RPBE run on single adatom of Mo on Cu(111) with one quarter of its top-layer sites taken by Sb (remark: not checked against measurements; functionals disagree on its spin; the added element's arrangement is assumed) finished: Ea for hopping along the fast-diffusion direction = 0.229 eV